First-principles data

8-formula-unit BaTiO3 perovskite supercell with 6 Ca substituted for Ba, one quasi-random cell, stress-free; PBEsol (remark: not checked against measurements; the perovskite cell's tilts and polarity may come from its cation order); ΔE vs. 0.25 BaTiO3 (perovskite) + 0.75 CaTiO3 (perovskite): 109.2 meV per formula unit
In substituting for one Al atom in the top layer of Al/Sc-terminated Al3Sc(111); RPBE on rescaled rev-vdW-DF2 geometries (remark: the same calculation in rev-vdW-DF2 missed its lab check on pure metals); E_subst for In replacing Al, with μ(In) = E(InH3, gas) − (3/2)E(H2, gas) and μ(Al) = E(solid Al) per atom: -1.90 eV; segregation energy ΔE_seg referenced to a like site 4.9 Å beneath the surface (negative values favour this site): -0.68 eV